oxygen vacancy complexed with NH in the vicinity of the SiO2/InGaZnO4 interface (both amorphous, model 2), d_int = 5.7 Å (in a-SiO2, from interface #1) by HSE06 (remark: one site in one model; shallow levels aren't counted) → stable charge across the gap of amorphous InGaZnO4 0.00 e